DFT results

Q: What does perturbation theory (r2SCAN) give for AgCuO2 in I41/a (temperature: 600, bands: hse06, carriers: holes, doping: 19)?
A: The electronic permittivity, as AMSET was given it is 20.4.

Q: What does r²SCAN give for the (100) face of VMnTb2O8 in I-4m2, No. 119?
A: The surface energy is 0.6 J/m².

Task: estimate the r²SCAN result for Hf2IrPtSnBi in Pmm2.
Answer: density 13.67 g/cm³, energy above competing phases 6 meV/atom and cohesive energy 6.07 eV/atom

Task: estimate the r2SCAN+D4 result for NiAs-type titanium monoselenide.
Answer: density 5.91 g/cm³, energy above competing phases 40 meV/atom and states at Fermi level 0.54 per eV per atom